TM predicts that the (110) face of Ir2Sn3 intermetallic [No. 15] (t_film = 10.3 Å) has a density of states within about 0.2 eV of the Fermi level of 0.481 states/eV per atom.